{"formula": "Sc2Si3", "sg": "Fdd2, no. 43", "case": "(1 0 0) slab", "xc": "DFT-r2SCAN", "surface energy γ [J m⁻²]": 1.14}
{"formula": "rutile PtO2", "case": "(2 2 1) slab", "xc": "DFT-r2SCAN", "surface energy γ [J m⁻²]": 1.72}
{"formula": "ZnAl3As3Se", "sg": "Pmn2_1, no. 31", "case": "(1 2 0) slab", "xc": "DFT-r2SCAN", "surface energy γ [J m⁻²]": 0.53}
{"formula": "Y3GeS2", "sg": "Immm", "case": "(010) surface", "xc": "DFT-r2SCAN", "surface energy γ [J m⁻²]": 0.78}
{"formula": "MgZnTeSe", "sg": "R3m", "case": "(01-18) surface", "xc": "r²SCAN+rVV10", "surface energy γ [J m⁻²]": 0.51}
{"formula": "Y4CoSc3W4O24", "sg": "P1, no. 1", "case": "(1 0 0) slab, treated as non-magnetic", "xc": "r²SCAN+rVV10", "surface energy γ [J m⁻²]": 1.58}
{"formula": "Mo2AlSi3", "sg": "P3_112, no. 151", "case": "(11-22) slab", "xc": "DFT-r2SCAN", "surface energy γ [J m⁻²]": 2.18}
{"formula": "HoScZn", "sg": "Pnma", "case": "(101) surface", "xc": "DFT-PBEsol", "surface energy γ [J m⁻²]": 1.26}
{"formula": "YHfTaB6", "sg": "P6mm, no. 183", "case": "(10-12) slab", "xc": "DFT-r2SCAN", "surface energy γ [J m⁻²]": 2.99}
{"formula": "Nb5Ni2B5", "sg": "Cmcm, no. 63", "case": "(0 2 3) slab, treated as non-magnetic", "xc": "DFT-r2SCAN", "surface energy γ [J m⁻²]": 3.45}
{"formula": "Fe13Ga3", "sg": "Amm2, no. 38", "case": "(1 1 1) slab", "xc": "DFT-r2SCAN", "surface energy γ [J m⁻²]": 2.13}
{"formula": "Cd4OS3", "sg": "Pmn2_1, no. 31", "case": "(1 2 0) slab", "xc": "DFT-r2SCAN", "surface energy γ [J m⁻²]": 0.47}
{"formula": "Li2In3Ge3", "sg": "P-3m1, no. 164", "case": "(01-11) slab", "xc": "DFT-PBEsol", "remark": "perhaps lowered by a distortion", "surface energy γ [J m⁻²]": 0.59}
{"formula": "Zr2B2N", "sg": "R-3m", "case": "(01-15) surface", "xc": "DFT-r2SCAN", "surface energy γ [J m⁻²]": 2.03}
{"formula": "SnAs", "sg": "C2/m, no. 12", "case": "(2 0 -1) slab", "xc": "r²SCAN+rVV10", "surface energy γ [J m⁻²]": 0.20}
{"formula": "Bi2Ti2O7", "sg": "Cc, no. 9", "case": "(0 1 0) slab", "xc": "DFT-r2SCAN", "surface energy γ [J m⁻²]": 0.91}
{"formula": "Ba6PbO8", "sg": "Fm-3m", "case": "(111) surface", "xc": "DFT-r2SCAN", "surface energy γ [J m⁻²]": 0.69}
{"formula": "Pb4Bi3", "sg": "R-3, no. 148", "case": "(11-20) slab", "xc": "r²SCAN+rVV10", "surface energy γ [J m⁻²]": 0.41}
{"formula": "Cu7Ge2", "sg": "P-62m, no. 189", "case": "(11-21) slab", "xc": "DFT-PBEsol", "surface energy γ [J m⁻²]": 1.07}
{"formula": "ZnBe3Te4", "sg": "C2, no. 5", "case": "(3 0 -2) slab", "xc": "DFT-r2SCAN", "surface energy γ [J m⁻²]": 0.40}
{"formula": "ScZrPd6", "sg": "P4/mmm, no. 123", "case": "(0 0 1) slab", "xc": "DFT-r2SCAN", "surface energy γ [J m⁻²]": 1.82}
{"formula": "Sc2AsS", "sg": "R-3m, no. 166", "case": "(10-14) slab", "xc": "DFT-r2SCAN", "surface energy γ [J m⁻²]": 0.66}
{"formula": "K2InGaSn4", "sg": "Cc, no. 9", "case": "(1 1 0) slab", "xc": "r²SCAN+rVV10", "remark": "may be polar", "surface energy γ [J m⁻²]": 0.63}
{"formula": "Si3B4O12", "sg": "C2, no. 5", "case": "(1 0 0) slab", "xc": "r²SCAN+rVV10", "surface energy γ [J m⁻²]": 0.57}